Calculated properties

Formula	System	Functional	Remark	Ru-C bond length in the transition state (breaking bond) [Å]	Magnitude of the TS imaginary frequency with the slab atoms held fixed [cm⁻¹]	Q_ads^TS (Bader, net) [e]	ΔE_ZPE‡ for the forward reaction [eV]
reaction Ru(chd)(CO)3* → Ru(CO)3* + chd* on Ru(10-15) precovered with 5.9 O per nm²	1.69 nm² cell, chd: 1,3-cyclohexadiene	rev-vdW-DF2	the barrier may be far too high, as the path may not begin at the reactant's lowest pose; the layer rearranges into a higher form than its reference, and a lower one may exist; the search may have missed a lower arrangement of the layer; DFT didn't follow the whole path	3.30	73	-1.08	-0.12
Ru(C₂H₄)Cl₃(ads) → RuCl₃(ads) + C₂H₄(ads) on mixed-terminated (Al/Ru) RuAl(110)	-	rev-vdW-DF2	-	3.10	84	-1.65	-0.04